First-principles data

Compound & Symmetry & System & Functional & Result \\
\hline
Ca$_3$MnBi$_2$O$_9$ & P$\bar{3}$m1, no. 164 & - & HSE & calculated VBM–CBM gap 0.00 eV \\
VTaGe & I4/mmm, no. 139 & - & rev-vdW-DF2+SOC & calculated VBM–CBM gap 0.00 eV \\
Sc5P4Sb & R-3m & - & GGA-PBEsol & volume 19.3 Å³/atom \\
B3 BeS & - & (001)-plane biaxial strain: +2%, cell clamped out of plane & DFT-LDA & calculated direct band gap 5.150 eV \\